{"compound": "m-O₂Zr", "system": "chlorine–niobium defect pair (Cl_O–Nb_Zr), charge -1, spin 1/2, on the O site with 3 Zr at a mean 2.09 Å, about C1 symmetry, nucleus: O with 3 Zr at 2.05 to 2.16 Å, 3.42 Å from the atom with the most spin", "method": "r2SCAN on HSE06 geometries", "¹⁷O nuclear quadrupole coupling e²Qq/h [MHz]": -0.48, "site spin magnetisation (Voronoi-cell integration) [electrons]": 0.019}
{"compound": "wurtzite OZn", "space_group": "#186", "system": "palladium-on-zinc substitution, charge 0, spin 1, about Cs symmetry, nucleus: O with 4 Zn at 1.98 to 2.00 Å, 3.06 Å from the atom with the most spin", "method": "r2SCAN on HSE06 geometries", "¹⁷O nuclear quadrupole coupling e²Qq/h [MHz]": 0.20, "site spin magnetisation (Voronoi-cell integration) [electrons]": 0.018}
{"compound": "monoclinic HfO2", "space_group": "P21/c", "system": "La on Hf's site next to interstitial Cu, charge +1, spin 1/2, about C1 symmetry, nucleus: O with 1 Cu at 1.92 Å and 3 Hf at 2.13 to 2.21 Å, 1.92 Å from the atom with the most spin", "method": "r2SCAN on HSE06 geometries", "¹⁷O nuclear quadrupole coupling e²Qq/h [MHz]": -3.48, "site spin magnetisation (Voronoi-cell integration) [electrons]": 0.108}
{"compound": "sapphire (Al₂O₃)", "system": "carbon–lanthanum defect pair (C_O–La_Al), charge -1, spin 1/2, about C1 symmetry, nucleus: O with 4 Al at 1.84 to 2.04 Å, 2.68 Å from the atom with the most spin", "method": "r2SCAN on HSE06 geometries", "¹⁷O nuclear quadrupole coupling e²Qq/h [MHz]": 2.67, "site spin magnetisation (Voronoi-cell integration) [electrons]": 0.040}